InAlPSb (space group #156), (112̄0)-oriented surface, film thickness 8.5 Å; r2SCAN+D3(BJ); ionisation energy 5.1 eV
In2AlNAs2 (space group Imm2), (100) surface, 7.7 Å film; DFT-r2SCAN; ionisation energy 5.0 eV